According to RPBE, a (10-12)-oriented surface of Hf2Co3Ga [P63/mmc, No. 194] has a hydrogen adsorption energy calculated with the RPBE functional of -0.68 eV, an oxygen adsorption energy calculated with the RPBE functional of -1.72 eV and a hydrogen adsorption energy minus oxygen adsorption energy calculated with the RPBE functional of 1.04 eV. According to RPBE, the (10-10) surface of NiAs-type TiSb [P63/mmc] has a hydrogen adsorption energy calculated with the RPBE functional of -0.59 eV, a *NH2 adsorption energy ΔE from RPBE of -1.32 eV and a RPBE adsorption energy of H relative to that of NH2 of 0.73 eV. According to RPBE, a (100)-oriented surface of Pd5IrTe4 [C2, No. 5] has a hydrogen adsorption energy calculated with the RPBE functional of 0.00 eV. According to RPBE, a (110)-oriented surface of Mg4NiRh6As6 [Im-3m, No. 229] has a hydrogen adsorption energy calculated with the RPBE functional of -0.65 eV, a *CH3 adsorption energy ΔE from RPBE of 0.42 eV and a RPBE adsorption energy of H relative to that of CH3 of -1.07 eV. According to RPBE, the (010) surface of Pd3As4P2 [Pca21] has a hydrogen adsorption energy calculated with the RPBE functional of -0.13 eV. According to RPBE, a (010)-oriented surface of IrNb3Mo2Te8 [P1, No. 1] (remark: relaxed again to a volume 8% larger than its try's) has a hydrogen adsorption energy calculated with the RPBE functional of -0.22 eV, a sulfur adsorption energy calculated with the RPBE functional of -0.14 eV and a hydrogen adsorption energy minus sulfur adsorption energy calculated with the RPBE functional of -0.08 eV. According to RPBE, a (001)-oriented surface of TaNi2Cu [C2/m, No. 12] has a hydrogen adsorption energy calculated with the RPBE functional of -0.14 eV, a *OH adsorption energy ΔE from RPBE of 0.23 eV and a RPBE adsorption energy of H relative to that of OH of -0.37 eV. At the RPBE level, a (100)-oriented surface of Ni3InN [Pm-3m, No. 221] shows a hydrogen adsorption energy calculated with the RPBE functional of -0.15 eV.